## LiZr2N3 (lithium zirconium nitride) (space group C2/c), (10-1) slab
r²SCAN results
ionization potential: 4.5 eV

## LiGeIrO4 (space group P4122), (100) surface
r²SCAN results
ionization potential: 5.8 eV

## Ca2ZrO4 (calcium zirconium oxide) (space group Pmc2_1), (010) slab
r²SCAN results
ionization potential: 6.0 eV

## SnTe (space group P213), (110) surface
r2SCAN+rVV10 results
ionization potential: 4.8 eV

## RaB2O4 (space group R-3), (01-15) surface
r2SCAN+rVV10 results
ionization potential: 5.2 eV

## Li2SrSiO4 (space group I-42m), (001) slab
r²SCAN results
ionization potential: 4.9 eV

## Ca4Fe14O25 (space group R32), (0001) surface
r2SCAN+U results
ionization potential: 5.4 eV

## Ce2ThO6 (space group Immm), (110) surface
r²SCAN results
ionization potential: 6.4 eV

## Hg3V2O6 (mercury vanadium oxide) (space group P-1), (01-1) slab
r2SCAN+rVV10 results
ionization potential: 7.1 eV

## Zn4GeTe5 (space group P3m1), (11-20) surface
r2SCAN+rVV10 results
ionization potential: 5.2 eV

## CrTa2Re2O15 (chromium tantalum rhenium oxide) (space group C2), (001) slab, no spin
r2SCAN+rVV10 results
ionization potential: 9.0 eV

## BeGaAl2GeN5 (space group C222_1), (101) slab
r²SCAN results
ionization potential: 5.8 eV

## Li2CaMgAl2N4 (space group P2_1), (102) slab
r²SCAN results
ionization potential: 3.7 eV

## Cu2Ti3Ta2O13 (copper titanium tantalum oxide) (space group C2/c), (511) slab
r2SCAN+U results
ionization potential: 6.8 eV

## SbSeBr (space group P-3m1), (0001) slab
r2SCAN+D4 results
ionization potential: 6.1 eV

## Ag2BiIClF3 (space group P-1), (001) slab
r²SCAN results
ionization potential: 6.1 eV

## Ba3Ta2O8 (barium tantalum oxide) (space group R-3m), (01-15) slab
r²SCAN results
ionization potential: 6.2 eV

## SrMg2Se3 (strontium magnesium selenide) (space group P-3m1), (10-12) slab
r2SCAN+rVV10 results
ionization potential: 5.0 eV

## Cs2Cd2Te2S (space group C2/m), (001) slab
r2SCAN+rVV10 results
ionization potential: 3.8 eV

## CaCl2 (calcium chloride) (space group Pa-3), (111) slab
r2SCAN+rVV10 results
ionization potential: 8.0 eV

## NiMo2O7 (space group P-1), (010) surface
r2SCAN+U+rVV10 results
ionization potential: 8.4 eV

## Rb2CuSbSe4 (space group I-4), (100) slab
r²SCAN results
ionization potential: 5.1 eV

## CsFeSiO4 (space group Pna2_1), (100) slab
r2SCAN+U results
ionization potential: 5.2 eV

## Li3MgTaO5 (lithium magnesium tantalum oxide) (space group P-1), (11-1) slab
PBEsol results
ionization potential: 5.7 eV